First-principles data

Pd3Au4 [Immm] | PBEsol | frequency of the lowest Γ-point optical mode (negative values denote imaginary frequencies): 47.67 cm-1
GeBiTe₃ [P2₁/m] | rVV10 | frequency of the lowest Γ-point optical mode (negative values denote imaginary frequencies): 31.52 cm-1
BaAuGe₂ [Cmcm] | PBEsol | frequency of the lowest Γ-point optical mode (negative values denote imaginary frequencies): 50.89 cm-1
ScPd₂AgGa₂ [P-3m1] | PBEsol | frequency of the lowest Γ-point optical mode (negative values denote imaginary frequencies): 62.08 cm-1